Calculated properties

According to r2SCAN on HSE06 geometries, the N_O–Ag_Zn center in wurtzite zinc(II) oxide (charge 0, spin 1, about C1 symmetry, nucleus: Zn with 3 O at 1.95 to 1.98 Å and 1 N at 1.98 Å, 1.98 Å from the atom with the most spin) (remark: the ground state is unsure; the sign means little, as η is near 1) has a quadrupole coupling constant of ⁶⁷Zn of 5.30 MHz.